First-principles data

Ni$_3$Cu$_7$ [R$\bar{3}$m]; r2SCAN+rVV10; computed band gap 0.0 eV
Ag$_2$HgGeTe$_4$ [I$\bar{4}$]; HSE06; computed band gap 0.5 eV
NaInSn$_2$ [P2$_1$2$_1$2$_1$]; HSE06; computed band gap 0.6 eV
Nd3S2Br5 [Pnma]; HSE06 (remark: 4f levels left out); computed band gap 3.9 eV